Simulation summary

Calculations on Sn adatom on a free-standing 1H-NbS2 monolayer containing a single top-layer S vacancy with RPBE on rev-vdW-DF2 geometries (remark: the same calculation in r2SCAN+rVV10 missed its lab check) yield an E_ads at the most favorable site, referenced to the isolated atom, positive for binding of 2.91 eV, a transition-state energy relative to the isolated atom, for passage through the sheet of 1.34 eV, a relative energy of the deepest site (zero: adatom on pristine sheet) of 0.55 eV and an energy of the penetration transition state referenced to the adatom on the pristine sheet of 4.80 eV.
Calculations on one lead atom on free-standing monolayer 1H-WS2 with one tungsten vacancy with HSE06+rVV10 on r²SCAN+rVV10 geometries (remark: the same calculation in r2SCAN+rVV10 missed its lab check) yield an E_ads at the most favorable site, referenced to the isolated atom, positive for binding of 4.02 eV, a transition-state energy relative to the isolated atom, for passage through the sheet of -2.59 eV, a relative energy of the deepest site (zero: adatom on pristine sheet) of -3.08 eV and an energy of the penetration transition state referenced to the adatom on the pristine sheet of -1.64 eV.